hydroxylated m-HfO2(-111) slab, 2.3 OH nm⁻² terminal and 2.3 OH nm⁻² bridging, recoil ejection of H from the surface, outermost H atom with 1 H-O bond to the surface, recoil along the outward surface normal, 1.31 nm² cell, 0 K | PBEsol on r²SCAN geometries (remark: not checked against measurements) | rigid dissociation energy for loss of neutral H (no atoms relaxed): 5.31 eV
initially bare W(110), then modified (added O: 4.7 per nm²), recoil ejection of WO from the surface, kick along the outward normal to the group WO as a whole with ligands that it shared with its neighbours, which has 10 W-W, 1 W-O and 2 O-W bonds to the surface and whose W lies 1.15 Å below the highest atom, 0.85 nm² cell at 0 K | DFT-r2SCAN (remark: this method missed its lab check on differences between elements' cohesive energies) | unrelaxed removal energy of neutral WO (all atoms fixed): 13.37 eV